Computed values

[r²SCAN, on the structure from r²SCANh, of the electrons alone, at long wavelengths] Ge₉Si (I-4): refractive index from the r2SCAN meta-GGA = 3.975, r²SCAN-calculated refractive index anisotropy Δn = 0.000
[r²SCAN, on the structure from HSE06, of the electrons alone, at long wavelengths] Bi₈Zr₃Ti₅O₂₈ (P1): refractive index from the r2SCAN meta-GGA = 2.378, r²SCAN-calculated refractive index anisotropy Δn = 0.058
[r²SCAN, on the structure from B3LYP, of the electrons alone, at long wavelengths] Li₂Ti₃Pd₂AuInAl₂ (Imm2): refractive index from the r2SCAN meta-GGA = 4.926, r²SCAN-calculated refractive index anisotropy Δn = 0.085
[r²SCAN, on the structure from HSE06, of the electrons alone, at long wavelengths] CuGaGeSiAs₂P₂ (P1): refractive index from the r2SCAN meta-GGA = 3.638, r²SCAN-calculated refractive index anisotropy Δn = 0.028
[r²SCAN, on the structure from HSEsol, of the electrons alone, at long wavelengths] NaCuSn₂Te₂Se (P6₃mc): refractive index from the r2SCAN meta-GGA = 3.876, r²SCAN-calculated refractive index anisotropy Δn = 1.129
[r²SCAN, on the structure from HSE06, of the electrons alone, at long wavelengths] Ag₂TaNbO₆ (R3): refractive index from the r2SCAN meta-GGA = 2.425, r²SCAN-calculated refractive index anisotropy Δn = 0.074
[r²SCAN, on the structure from HSEsol, of the electrons alone, at long wavelengths] LaSc₃C₃ (R3c): refractive index from the r2SCAN meta-GGA = 4.214, r²SCAN-calculated refractive index anisotropy Δn = 0.215